Computed values

aqueous oxalic acid attack breaking the Al-N bond of Al(OH)₂(H₂O)-NHAl(OH)₂(H₂O) (AlN cluster model), plus 3 explicit H2O, etchant conc. 1 M, route beginning with attachment of the incoming group to the metal by ωB97M-V/SMD//B3LYP-D4 (remark: this method missed its lab check; no saddle was found, so a constrained structure stands in for it; includes the metal's uptake of water; the metal may hold too few waters; forms with a further bridge, which can be much lower, were left out) -> electronic energy change from the separated reactants to the second transition state, in which a new Al–O bond is formed -119.9 kJ/mol
InGaZnO4 (P2/m), Li on Zn's site next to Sn on Ga's site, Ga and Zn ordered in rows, charge +1, spin 1/2, about C1 symmetry, nucleus: Zn with 4 O at 1.92 to 1.97 Å, 2.57 Å from the atom with the most spin by r²SCAN on HSE06 geometries -> ⁶⁷Zn quadrupolar coupling constant CQ -7.37 MHz, site spin magnetisation (Voronoi-cell integration) 0.017 electrons
a-In-Ga-O (cation ratio In:Ga = 1:2), Ga atom (neighbours O at 1.81, 1.88 and 1.94 Å; H at 1.53 Å; nearest metal Ga at 3.04 Å; 1.53 Å from the defect) at an O vacancy holding two H (charge 0; as two H on metals; the missing O was bonded to 2 Ga; nearest metals Ga at 1.7 Å, Ga at 1.9 Å, Ga at 2.6 Å, In at 3.4 Å and In at 3.5 Å) by r²SCAN (remark: such values missed their lab check; a learned potential made the glass; includes a lasting rearrangement of the glass) -> ⁷¹Ga C_Q -33.3 MHz, quadrupolar asymmetry 0.74
tetragonal rutile stannic oxide, Cd atom occupying a Sn lattice site (Cd(Sn)), total spin moment of 1 μB in the -1 charge state and 0 μB in the -2 charge state by HISS + one-dimensional multiphonon theory with HSE06 coupling (remark: the carrier changes its orbital on the way; from an extrapolated curve; other routes probably dominate; depends on where the coupling is taken; such values missed their lab check badly, and real capture can be far faster) -> direct multiphonon-emission cross section for valence-band hole capture at 300 K, q = -2 3.3e-19 cm²
H₂* on Mo₃Si(110) (Si-terminated) with 17.7 H per nm² pre-adsorbed, 1.35 nm² surface supercell by rev-vdW-DF2 (remark: an adsorbed state may be short-lived; the search may have missed a lower arrangement of the layer) -> Bader charge on the adsorbate (net) -0.06 e, adsorption-induced work function change -0.12 eV, highest unscaled harmonic adsorbate frequency ω_max 2862 1/cm
ZnF2(110), ligand transfer F* + SiCl3(CH3) → Cl* + SiFCl2(CH3), which hands Cl to a top Zn atom (originally bonded to 5 F), 1.65 nm² cell by RPBE//r²SCAN+rVV10 (remark: not checked against measurements) -> energy of the most stable bound state found, relative to the separated reactants -0.44 eV, ΔE (most strongly bound state found → separated products) -0.09 eV
hexagonal titanium (P6₃/mmc, #194), free-standing (0001) slab, 1.39 nm thick,, 6-atomic-layer film with current flowing along [11̄00] at 300 K by r²SCAN (remark: not checked against measurements; magnetic here, unlike the bulk, perhaps spuriously; functionals differ widely on its moments) -> Sharvin conductance per unit width 9.78 G₀/nm, conductance per unit cross-section in the ballistic limit 0.545 ×10¹⁵ S/m², bulk-normalized ballistic conductance per area 0.916, fraction of bulk conductivity at the same constant scattering time 0.798, relative contribution of the majority spin channel to the total ballistic conductance 59 %
breakup of surface-bound SiBrI₃ into surface-bound SiI₃ and Br fragments on (021)-oriented, Si-terminated C49 TiSi₂ (crystal axes chosen so that a < c < b) by RPBE//rev-vdW-DF2 (remark: a lower path, on which other bonds change too, may exist; further bonds break past the saddle) -> transition-state level on the energy profile, with the gas-phase reactant as zero 0.90 eV
γ-InSe (R3m) with Si on 3.12% of the In sites (5.3×10²⁰ cm⁻³), bulk layered crystal, periodic array of neutral dopants, site beside 3 Se and 1 In (in its layer's upper half, along z), at the undoped r2SCAN+rVV10 lattice, site symmetry 3m, no spin-orbit coupling by r²SCAN on r²SCAN+rVV10 geometries (remark: not checked against measurements; another form is close in energy, and other methods may prefer it) -> change in VBM energy due to doping, with the host atom cores as reference -0.047 eV, spectral weight PKm(k) of the valence band edge state 97 %, fraction of the valence band edge state on silicon 0.4 %, shift of the conduction band minimum on doping, referenced to the host atomic cores -0.094 eV, fraction of spectral weight preserved at the conduction band edge 96 %, Si contribution to the conduction band minimum 2.0 %
amorphous indium gallium zinc oxide with an atomic ratio of In:Ga:Zn = 3:2:1, In atom (with a share of the trapped electrons; neighbours O at 2.09, 2.13 and 2.20 Å; nearest metal In at 2.93 Å; 4.35 Å from the defect) at an O vacancy holding one H (charge -1; as H on metal; the missing O was bonded to 2 In and 1 Ga; nearest metals Ga at 1.9 Å, In at 2.3 Å, In at 2.3 Å, In at 3.3 Å and In at 3.5 Å) by r²SCAN ΔSCF (remark: not checked against measurements; a learned potential made the glass; it may ionize in a larger cell; metals trap two of the electrons, and in HSE06 such forms are almost never as stable as charge +1; without the cell's charged background, about 0.2 eV higher per unit of positive charge) -> In 3d core-level shift (CLS) from the mean In binding energy in the pristine film -0.80 eV
cubic diamond (carbon), Mo on a lattice site (Mo(C)), minimum-energy configuration at every charge state by r²SCAN -> relaxation volume of the defect with charge -1, electron chemical potential at the VBM 14.7 Å³, trace of the relaxation volume tensor for q = -1, EF at the CBM 13.9 Å³, minimum dE_f/dε over defect orientations for biaxial tensile strain in the (001) plane, q = -1, EF at the VBM -769 meV/%, (dE_f/dε_∥)_max over orientations, (001) biaxial strain, tension positive, q = -1, EF = E_VBM -679 meV/%, dE_f/dε for uniaxial stress ∥ [110] (ε > 0 in tension, q = -1, EF = E_VBM, min. over orientations) -379 meV/%, maximum strain derivative of the defect formation energy over orientations, uniaxial tension along [110], charge state -1, Fermi level at the VBM -335 meV/%
Ti at the Σ11 (332) symmetric tilt boundary about [11̄0] in fcc Al, solute in place of Al, solute density per area 0.89 nm⁻² by LAK + Landauer transport (remark: the same calculation in r2SCAN missed its lab check on pure metals' clean boundaries; may not be converged) -> RA_doped − RA_clean 0.090 fΩ m², area-specific resistance 0.470 fΩ m², average probability of electron reflection 39.0 %, ballistic Landauer conductance per unit area 0.8296 ×10¹⁵ S/m²
SiH₃Cl* → SiH₃* + Cl* step on Si-terminated NbSi₂(101̄2) at a CH₃O precoverage of 7.8 nm⁻², 1.53 nm² surface supercell by harmonic transition-state theory on optB88-vdW//rev-vdW-DF2 (remark: the same calculation in rev-vdW-DF2 missed its lab check on clean surfaces' barriers; the saddle has no imaginary mode on a rigid slab; the surface itself rearranges; the layer rearranges into a higher form than its reference, and a lower one may exist; the barrier may be too low, as DFT didn't follow the whole path) -> log10 of the unblocked reaction probability per gas-surface encounter at 300 °C (no blocking by the layer) -19.7
Al–O bond cleavage in AlF₂(H₂O)-OAl(OH)₂(H₂O) (a cluster model of Al₂O₃) by OH⁻ in aqueous solution, 3 additional explicit water molecules, 1 M etchant, hydrolysis by PBE0-D3(BJ)/SMD//B3LYP-D4 (remark: this method missed its lab check; includes the metal's uptake of water; the metal may hold too few waters; forms with a further bridge, which can be much lower, were left out) -> Gibbs free energy of association of the separated reactants into the reactant complex at 25 °C -50.5 kJ/mol
the gas-phase ligand exchange VOCl3 + SiH2Cl2 → VH(O)Cl2 + SiHCl3 by transition-state theory with Eckart tunneling on ωB97M-V//ωB97X-D3(BJ) (remark: not checked against measurements) -> common logarithm of the high-pressure limiting rate coefficient in cm³ molecule⁻¹ s⁻¹ at 100 °C -29.2, common logarithm of the high-pressure limiting rate coefficient in cm³ molecule⁻¹ s⁻¹ at 200 °C -26.3, common logarithm of the high-pressure limiting rate coefficient in cm³ molecule⁻¹ s⁻¹ at 300 °C -24.3, common logarithm of the high-pressure limiting rate coefficient in cm³ molecule⁻¹ s⁻¹ at 400 °C -22.9
zinc blende gallium(III) arsenide, Te–As defect pair (Te(As)–As(Ga)), charge 0, spin 1/2, about C3v symmetry, nucleus: As with 4 Ga at 2.45 to 2.46 Å, 6.15 Å from the atom with the most spin, mean of 6 alike by PBEsol on HSE06 geometries (remark: rough, as it's sensitive to the k-mesh) -> quadrupole coupling constant e²qQ/h of ⁷⁵As 6.83 MHz